crystal & symmetry & case & method & lowest optical phonon at the zone centre (negative if imaginary) [cm⁻¹] \\
\hline
V$_{3}$HfCN$_{3}$ & I4mm, no. 107 & - & DFT-PBEsol & 155.6 \\
Rb$_{2}$PdF$_{3}$Cl & Amm2, no. 38 & +6.75% shear strain between [001] and [010] & DFT-r2SCAN & 65.31 \\
Mg2Sc2Cu & I4/mmm & -1% uniaxial strain along [100] & DFT-r2SCAN & 123.9 \\
MoCu$_{4}$ & R-3m, no. 166 & - & EAM (force field) & 37.15 \\